Q: What does transition-state theory on HSE06-D3(BJ)//r²SCAN+rVV10 give for butylsilane adsorbed on methylated amorphous SiO2 with 2.8 Si-CH3/nm² and 1.4 OH/nm² (model of SiOCH) (slab cell with a surface area of 1.45 nm²) (remark: not checked against measurements; one patch of a glass that a learned potential made; the slab may have a lower form)?
A: The Arrhenius Ea for molecular desorption at 250 °C is 0.62 eV, the log10[k_des,mol (s⁻¹)] at 150 °C is 10.0, the log10[k_des,mol (s⁻¹)] at 250 °C is 11.4, the log10[k_des,mol (s⁻¹)] at 350 °C is 12.4 and the log10[k_des,mol (s⁻¹)] at 450 °C is 13.0.

Q: What does ωB97M-V//ωB97X-D3(BJ) give for the gas-phase dissociation MoMe(CO)2⁺ → MoMe(CO) + CO⁺ (remark: not checked against measurements)?
A: The energy of dissociation at 0 K is 8.70 eV.

Q: What does HSE06 (partly with r²SCAN force constants) + T-matrix and Boltzmann transport give for substitutional chromium (Cr_Ge) in germanium (charge state -1, 3 unpaired electrons, free-carrier scattering neglected) (remark: the same calculation in r2SCAN missed its lab check on dopants that give free carriers; leaves out scattering by the defect's spin or reorientation; from a small supercell, whose images affect the defect strongly)?
A: The lattice thermal conductivity at 300 K for a defect concentration of 1 × 10¹⁷ cm⁻³ is 64.4 W/m-K, the lattice thermal conductivity (LTC) with 1 × 10^18 defects/cm^3 at T = 300 K is 57.6 W/m-K, the κL at 300 K with 1 × 10¹⁹ defects/cm³ is 42.2 W/m-K, the lattice thermal conductivity at 300 K for a defect concentration of 1 × 10²⁰ cm⁻³ is 20.7 W/m-K and the κL at 300 K with 1 × 10²¹ defects/cm³ is 6.29 W/m-K.

Task: estimate the DFT-PBEsol result for tetragonal (P42/nmc) HfO2:Mg with Mg at a cation-site fraction of 3.12% and compensating V_O at an O-site fraction of 1.56% (εxx = εyy = 0% referred to the polar phase's (001) plane, this phase's own lowest-energy orientation, one SQS realization, Hf31MgO63) (remark: not checked against measurements; the tetragonal cell is distorted, and is tetragonal only on average).
Answer: smallest pseudocubic lattice constant 5.015 Å, intermediate pseudocubic lattice parameter 5.078 Å and longest edge of the pseudocubic cell 5.221 Å

Q: What does DFT (r2SCAN) give for gadolinium-doped wurtzite Al0.67Sc0.33N (12.5% of cation sites) (fully relaxed, one Al26Sc16Gd6N48 SQS, uniform switching through the layered hexagonal (P6_3/mmc) structure) (remark: not checked against measurements)?
A: The ferroelectric switching barrier is 121.8 meV per formula unit and the end-point energy difference of the switching path (final minus initial) at fixed dopant arrangement is 10.9 meV per formula unit.

Q: What does LAK ΔSCF on r²SCAN geometries give for a Zn atom (neighbours O at 1.87, 1.90 and 1.93 Å; nearest metal In at 2.99 Å; 1.94 Å from the defect) at an O vacancy (charge +2; the missing O was bonded to 1 In and 3 Zn; nearest metals Zn at 1.9 Å, Zn at 2.1 Å, In at 2.6 Å, Zn at 2.9 Å and Ga at 3.3 Å) in amorphous InGaZnO4 cooled from the melt at 270 K/ps (remark: not checked against measurements; a learned potential made the glass; includes a lasting rearrangement of the glass; without the cell's charged background, about 0.2 eV higher per unit of positive charge)?
A: The Zn 2p core-level shift (CLS) from the mean Zn binding energy in the pristine film is 0.46 eV.

Task: estimate the DFT (LDA) result for wurtzite Al0.75Sc0.25N with Y on 16.7% of the cation sites ((0001) film at -2% biaxial strain, one quasi-random Al28Sc12Y8N48 cell) (remark: not checked against measurements).
Answer: clamped static relative permittivity perpendicular to the c axis 10.59 and ε∥(0) for E ∥ c at fixed strain 13.77

Q: What does CCSD(T)//ωB97X-D3(BJ) give for the gas-phase ion-pair dissociation e⁻ + SiF2BrI → SiF2I⁺ + Br⁻ + e⁻ (remark: not checked against measurements)?
A: The 0 K thermochemical threshold energy is 8.82 eV.

Task: estimate the rev-vdW-DF2//r²SCAN+rVV10 result for the removal of one surface atom as SiF2(g) on Si(110), each top Si atom capped by one H, after adsorption of 3.2 HF nm⁻² (A = 1.25 nm² per surface cell) (remark: not checked against measurements; a rebuilt layer, which a real surface needn't reach; an upper bound).
Answer: energy of removal at the most favourable site found, using surface ligands where any are needed 1.81 eV

Q: What does scalar-relativistic r²SCAN give for a pair of neutral F and Al atoms in vacuum (lowest-energy state found, with respect to the isolated atoms) (remark: not checked against measurements)?
A: The pair interaction energy at an interatomic distance of 0.35 Å is 814.9 eV, the pair interaction energy at an interatomic distance of 0.4 Å is 573.4 eV, the pair interaction energy at an interatomic distance of 0.45 Å is 415.0 eV, the pair interaction energy at an interatomic distance of 0.5 Å is 308.9 eV, the pair interaction energy at an interatomic distance of 0.6 Å is 185.7 eV and the pair interaction energy at an interatomic distance of 0.7 Å is 122.2 eV.

Q: What does RPBE//rev-vdW-DF2 give for CH2CC adsorbed on Si-terminated NbSi2(10-12) (remark: the same calculation in rev-vdW-DF2 missed its lab check)?
A: The ΔE_form (ref. CH4(g) and H2(g)) is 4.40 eV.

Q: What does RPBE//rev-vdW-DF2 give for MoO2(NH)Cl* → MoO2NCl* + H* on the Mo/N-terminated β-Mo2N(001) surface (remark: the program warned about an electronic state)?
A: The forward activation barrier from the adsorbed reactant is 1.40 eV.

Q: What does rev-vdW-DF2 give for Mo(OH)Cl4* + H* -> MoCl4* + H2O* on Mo (110) (remark: this method puts whole depositions too far uphill)?
A: The ΔE_rxn (species adsorbed separately) is 0.41 eV.

Task: estimate the LAK ΔSCF on r²SCAN geometries result for an O atom (of a hydroxyl; neighbours In at 2.15 Å (which has 5 O), In at 2.19 Å (5 O); H at 0.982 Å; 0.98 Å from the defect) at interstitial H (charge -1; as a hydroxyl; nearest metals In at 2.7 Å, In at 2.7 Å, In at 2.7 Å, Ga at 2.8 Å and In at 3.2 Å) in amorphous In-Ga oxide (In:Ga = 3:1) (remark: a learned potential made the glass; metals trap two of the electrons, and in HSE06 such forms are almost never as stable as charge +1; includes a lasting rearrangement of the glass; without the cell's charged background, about 0.2 eV higher per unit of positive charge).
Answer: O 1s core-level shift (CLS) from the mean O binding energy in the pristine film 1.44 eV

Task: estimate the transition-state theory on rev-vdW-DF2//r²SCAN+rVV10 result for tricarbonyl(trimethylenemethane)ruthenium adsorbed on a full inhibitor layer of acetylacetone (enol) (bound by Hacac + OH* → C5H7O2* + H2O; 3.3 per nm²) on amorphous HfO2 with 6.7 OH per nm² (1.19 nm² cell, gas at 10 Pa) (remark: not checked against measurements; one patch of a glass that a learned potential made; with estimated vibrations).
Answer: base-10 logarithm of the equilibrium fractional coverage of the intact adsorbate at 250 °C, without reactions -10.0

Task: estimate the harmonic transition-state theory on optB88-vdW//rev-vdW-DF2 result for the reaction CHNH2* → CNH2* + H* on W(110) (remark: the same calculation in rev-vdW-DF2 missed its lab check on barriers).
Answer: log10 k_fwd (s⁻¹) at 200 °C 10.6, log10 k_fwd (s⁻¹) at 300 °C 11.1, log10 k_fwd (s⁻¹) at 400 °C 11.4 and base-10 logarithm of the per-site reverse rate constant in s⁻¹ at 300 °C and unit coverages 5.4

Q: What does PBEsol (partly with r²SCAN force constants) + T-matrix and Boltzmann transport give for Y on B's site in BN (space group F-43m) (neutral, 1e20 defects/cm³) (remark: the same calculation in r2SCAN missed its lab check; from a small supercell, whose images affect the defect strongly)?
A: The average inverse relaxation time for phonon-defect scattering at 3 THz (force-constant change ΔK only) is 1.9 ns⁻¹, the average inverse relaxation time for phonon-defect scattering at 4 THz (force-constant change ΔK only) is 7.2 ns⁻¹, the average inverse relaxation time for phonon-defect scattering at 6 THz (force-constant change ΔK only) is 80 ns⁻¹, the average inverse relaxation time for phonon-defect scattering at 8 THz (force-constant change ΔK only) is 520 ns⁻¹, the average inverse relaxation time for phonon-defect scattering at 12 THz (force-constant change ΔK only) is 190 ns⁻¹ and the average inverse relaxation time for phonon-defect scattering at 16 THz (force-constant change ΔK only) is 140 ns⁻¹.

Q: What does PBEsol on HSE06 geometries give for Cl on C's site in 3C-SiC (space group F-43m) (3C polytype, charge +2, spin 1/2, about Td symmetry, nucleus: Cl with 4 Si at 2.30 to 2.31 Å, part of the defect, 2.3 Å from the atom with the most spin) (remark: the cell is far too small for this state)?
A: The CQ(³⁵Cl) is 0.00 MHz and the atomic spin population (Voronoi partitioning) is 0.011 electrons.

Q: What does r²SCAN with semicore states give for an O atom (bonded to 3 Zn at 1.85 to 1.94 Å) in amorphous oxide with a metal composition of In:Ga:Zn = 1:3:6 (defect-free, melt-quenched sample 3) (remark: such values missed their lab check; a learned potential made the glass)?
A: The NQCC C_Q for ¹⁷O is 4.73 MHz.

Task: estimate the scalar-relativistic r²SCAN result for a pair of neutral S and Mo atoms in vacuum (different orbitals for different spins, lowest state found).
Answer: 2M_S at R = 1.1 Å 0.00, 2M_S at R = 1.2 Å 2, 2M_S at R = 1.3 Å 2, 2M_S at R = 1.8 Å 4 and 2M_S at R = 2 Å 4

Task: estimate the rev-vdW-DF2 result for the reaction Rh(CH2CHCHCH2)(Cp)* → Rh(CH2CHCHCH)(Cp)* + H* on Rh(111) (remark: this method puts whole depositions too far uphill).
Answer: ΔE_rxn (species adsorbed separately) -0.66 eV

Q: What does ωB97M-V//ωB97X-D3(BJ) give for the gas-phase reaction OsOCl⁻ → OsCl + O⁻ (remark: not checked against measurements; unsure, as CCSD(T) disagrees; spin-contaminated)?
A: The energy of dissociation at 0 K is 6.65 eV.

Q: What does DFT-PBEsol give for (In + F)-doped rutile TiO2 (8-f.u. cell, 1 Ti replaced with In, 1 O replaced with F) (Cm symmetry, lowest in energy of the configurations tested, zero-stress cell, axes as in ideal rutile (a ≤ b), single domain at constant strain and 0 K) (remark: the same calculation in r2SCAN+rVV10 missed its lab check; the cell is polar, so this may be a frozen ferroelectric's response; undoped rutile TiO2 comes out much too soft)?
A: The dielectric constant along b between fields of ±1 MV/cm is 151, the induced polarisation along the b axis at 1 MV/cm, in the stiffer sense is 11.72 μC/cm2, the energy storage density at 1 MV/cm along b, in the stiffer direction is 5.10 J/cm³, the b-axis polarization induced by a 1 MV/cm field of the softer polarity is 14.81 μC/cm2 and the stored energy density ∫E dP from 0 to 1 MV/cm along b, on the softer side of the P–E curve is 5.76 J/cm³.

Q: What does r²SCAN-D4/SMD//B3LYP-D4 give for the process CH3C(O)OOH + SiH(SiH3)(OSiH3)2 → CH3COOH + Si(OH)(SiH3)(OSiH3)2 in the aqueous phase (1 M undissociated species in pure water, implicit solvent only) (remark: checked against only a few measurements)?
A: The ΔrG(25 °C) is -440.7 kJ mol⁻¹.